Calculated properties

Within DFT-PBEsol, the band of the antisymmetric deformation of CH3 bonded to Sn (6 modes per cell) at the reacting site before the step O-SnMe3* + H2O → O-SnMe2(OH)* + CH4 (earlier: SnMe4 binds at O-H and loses Me as CH4) on amorphous InGaZnO4 with 6.9 OH per nm² (1.2 nm² cell) (remark: not checked against measurements; one small patch, and a learned potential made the glass; rough, from few k-points) is found to have an infrared intensity (per cell, summed over both in-plane directions) of 21 km/mol. Within rev-vdW-DF2, the band of the Ru-N stretch of NH2 bonded to N and Ru (mixed with the skeletal bend at NH bonded to N and Ru; one mode per cell) at the reacting site after the step O-Ru(EtCp)* + N2H4 → O-Ru(NHNH2)* + EtCpH (earlier: Ru(EtCp)(dmpd) binds at O-H and loses dmpd as Hdmpd; dmpd = 2,4-dimethylpentadienyl) on α-cristobalite SiO2(101) with 4.9 single silanols per nm² (1.6 nm² cell) (remark: not checked against measurements; the product may have lower forms; less sure, as it couples to atoms that were held) is found to have an infrared intensity (per cell, field normal to the surface) of 2.4 km/mol. The band of the bend of BH bonded to B and Si (mixed with the torsion of BH2 bonded to B; wag of BH2 bonded to B; the lower in wavenumber of 2 such; one mode per cell) at the reacting site after the step Si-H* + B2H6 → Si-B2H5* + H2 on Si(100)-(2×1)-H phase with all dimers doubly occupied as H–Si–Si–H (cell area 1.2 nm²) was studied in DFT-PBEsol (remark: not checked against measurements; the product may have lower forms; rough, from few k-points), where its infrared intensity (per cell, summed over both in-plane directions) equals 0.4 km/mol. Within r2SCAN+rVV10, the band of the Hf-O stretch of O bonded to two Hf and Ru (the lower in wavenumber of 2 such; one mode per cell) at the reacting site after the step O-H* + RuCp2 → O-Ru(C5H5)* + CpH on (-111) facet of monoclinic HfO2 hydroxylated to 2.3 terminal and 2.3 bridging OH sites per nm² (cell area 1.3 nm²) (remark: not checked against measurements; the product may have lower forms; less sure, as it couples to atoms that were held) is found to have an infrared intensity (per cell, field normal to the surface) of 0.1 km/mol. The band of the rock of NH2 bonded to Hf (one mode per cell) at the reacting site before the step N-HfCl(NH2)2* + NH3 → N-Hf(NH2)3* + HCl (earlier: HfCl4 binds at N-H and loses Cl as HCl, then NH3 replaces the grafted group's Cl with NH2, releasing HCl (twice)) on β-Si3N4(0001) with surface densities of 6.0 nm⁻² for NH2 and 6.0 nm⁻² for NH (cell area 1.5 nm²) was studied in r2SCAN+rVV10 (remark: not checked against measurements; less sure, as it couples to atoms that were held), where its infrared intensity (per cell, field normal to the surface) equals 4.1 km/mol. The band of the O-H stretch of hydrogen-bonded OH bonded to two Al (one mode per cell) at the reacting site after the step O-H* + HfCl4 → O-HfCl3* + HCl on hydroxylated α-Al2O3(0001) surface with 15.3 bridging OH groups per nm² (cell area 1.4 nm²) was studied in DFT-PBEsol (remark: not checked against measurements; the product may have lower forms), where its infrared intensity (per cell, field normal to the surface) equals 80 km/mol.